DFT results

zinc-blende InP in F-43m, As on In's site, charge +2, atom: In with 4 P at 2.54 to 2.65 Å, 4.2 Å from the defect; HSE06 ΔSCF on r2SCAN geometries (remark: such values missed their lab check, which had only other elements; one k-point can split like atoms by about 0.3 eV); core-level In 3d binding-energy shift (relative to the perfect crystal) 0.57 eV
amorphous ternary oxide containing indium and gallium in a mole ratio of 1 to 1, In atom (neighbours O at 2.04, 2.06, 2.09 and 2.23 Å; H at 1.87 Å; nearest metal Ga at 3.00 Å; 1.87 Å from the defect) at an O vacancy holding one H (charge +1; as H on metal; the missing O was bonded to 3 In; nearest metals In at 2.0 Å, In at 2.1 Å, In at 2.5 Å, Ga at 3.2 Å and In at 3.5 Å); LAK ΔSCF on r2SCAN geometries (remark: not checked against measurements; a learned potential made the glass; without the cell's charged background, about 0.2 eV higher per unit of positive charge); core-level In 3d binding-energy shift (relative to its element's mean in the defect-free film) 0.12 eV
amorphous InGaZnO_x (In/Ga/Zn molar ratio 2/1/1), In atom (neighbours O at 2.06, 2.08, 2.11 and 2.32 Å; H at 1.85 Å; nearest metal Ga at 3.14 Å; 1.84 Å from the defect) at an O vacancy holding one H (charge -1; as H on metal; the missing O was bonded to 4 In; nearest metals In at 1.9 Å, In at 2.4 Å, In at 2.7 Å, In at 2.9 Å and In at 3.5 Å); HSE06 ΔSCF on r2SCAN geometries (remark: not checked against measurements; a learned potential made the glass; it may ionize in a larger cell; metals trap two of the electrons, and in HSE06 such forms are almost never as stable as charge +1; without the cell's charged background, about 0.2 eV higher per unit of positive charge); core-level In 3d binding-energy shift (relative to its element's mean in the defect-free film) 0.16 eV
amorphous InGaZnO4 of low density (4.75 g/cm³), In atom (with a share of the trapped electrons; neighbours O at 2.12, 2.18 and 2.18 Å; nearest metal Zn at 2.49 Å; 4.74 Å from the defect) at interstitial H (charge -1; as a hydroxyl; nearest metals Zn at 2.4 Å, In at 2.7 Å, In at 2.8 Å, Zn at 2.9 Å and In at 2.9 Å); LAK ΔSCF on r2SCAN geometries (remark: not checked against measurements; a learned potential made the glass; metals trap two of the electrons, and in HSE06 such forms are almost never as stable as charge +1; includes a lasting rearrangement of the glass; without the cell's charged background, about 0.2 eV higher per unit of positive charge); core-level In 3d binding-energy shift (relative to its element's mean in the defect-free film) -0.37 eV